## InAlSe2 (space group C2/c)
DFT-PBEsol results
⟨d⟩ from the Se site to its 2 NNs: 2.414 Å